transition-state theory on optB88-vdW//r²SCAN+rVV10 (no better than guessing on published processes) run on clean Ru(0001) compared with amorphous SiO2 with an OH density of 4.1 nm⁻², initial uptake of tricarbonyl(trimethylenemethane)ruthenium after the inhibitor thiophene (100 Pa; a full layer wherever it stays), p_precursor = 10 Pa (remark: r2SCAN+rVV10 missed its lab check on sticking probabilities; first steps on ideal surfaces, not a film's selectivity; one patch of a glass that a learned potential made; the reference surface relaxed to a lower form; the slab has a lower form; this approach missed its lab check on selectivity; uptake on Ru(0001) may be too high) finished: log10 of the uptake rate ratio of Ru(0001) to SiO2 at 150 °C = 0.8
transition-state theory on optB88-vdW//r²SCAN+rVV10 run on OH-terminated amorphous SiO2 (4.1 OH nm⁻²), reaction O-H* + InCp → O-In* + CpH (InCp = (cyclopentadienyl)indium) at a full inhibitor layer of (dimethylamino)trimethylsilane (bound by SiMe3(NMe2) + H* → SiC3H9* + C2H7N; 2.8 per nm²), in-plane cell area 1.45 nm², pressure of the gas 10 Pa (remark: not checked against measurements; one patch of a glass that a learned potential made; the slab has a lower form; with estimated vibrations) finished: log₁₀ of the net reaction rate per surface site (s⁻¹) at 150 °C, side reactions ignored = -9.8, log₁₀ of the net reaction rate per surface site (s⁻¹) at 250 °C, side reactions ignored = -7.8, log₁₀ of the net reaction rate per surface site (s⁻¹) at 350 °C, side reactions ignored = -6.3
r²SCAN + T-matrix run on bixbyite indium sesquioxide (space group Ia-3, #206), Sr atom occupying an In lattice site (Sr_In), S6 site of the In sublattice, net charge -1 (remark: not checked against measurements; the defect's scattering is probably a little low; a weak resonance can come from the cell's size) finished: frequency of resonant phonon scattering = 1.9 THz
LAK on r²SCAN geometries run on InAs (F-43m) with Sn on 3.7% of the In sites (6.6×10²⁰ cm⁻³), periodic array of neutral dopants, at the undoped r2SCAN+rVV10 lattice, no spin-orbit coupling (remark: not checked against measurements; the band is ill-defined at some k-points; the Fermi level is uncertain; the sampled k-points may miss some valleys) finished: Fermi level relative to the conduction band minimum = 1.258 eV
RPBE run on arsenic substituted for silicon at the (103)[010] symmetrical tilt grain boundary in C11b-structured MoSi2, 1 solute atom per 0.99 nm² (remark: not checked against measurements) finished: minimum segregation energy over all sites, relative to a substitutional site in bulk MoSi2 (negative if bound) = -0.10 eV
LC-ωPBE-D3(BJ)/SMD//B3LYP-D4 with no outer waters and a literature proton hydration energy run on [SbF(OH)2(H2O)] = [SbF(OH)3]⁻ + H⁺ in aqueous solution (remark: the same calculation in ωB97M-V/SMD missed its lab check; the method's mean absolute error on like measurements is 4.1 log units) finished: acid ionization constant (pK_a) at 25 °C = 10.9
rev-vdW-DF2 run on the reaction C2H5* → CH3* + CH2* on Si-terminated Mo3Si(110) finished: breaking C–C bond length in the transition state = 2.10 Å, magnitude of the TS imaginary frequency with the slab atoms held fixed = 496 cm⁻¹, Bader charge on the adsorbate in the transition state (net) = -0.92 e, change in forward activation energy on including zero-point energy = -0.12 eV
transition-state theory with Eckart tunneling on PBE0-D3(BJ)//ωB97X-D3(BJ) run on gas-phase reaction Hf(CH3O)(MeCp)2(CH3) + SiH(NH2)3 → HfH(CH3O)(MeCp)2 + Si(CH3)(NH2)3, second reactant: a molecular model of a hydride on nitride; surface modeled: silicon nitride (remark: not checked against measurements) finished: log10 of the high-pressure-limit rate constant (cm³ molecule⁻¹ s⁻¹) at 100 °C = -28.8, log10 of the high-pressure-limit rate constant (cm³ molecule⁻¹ s⁻¹) at 200 °C = -26.3, log10 of the high-pressure-limit rate constant (cm³ molecule⁻¹ s⁻¹) at 300 °C = -24.7, log10 of the high-pressure-limit rate constant (cm³ molecule⁻¹ s⁻¹) at 400 °C = -23.6